With r2SCAN, we obtain for calcium peroxide in C2/c, monoclinic a net moment of 0.00 μB/atom.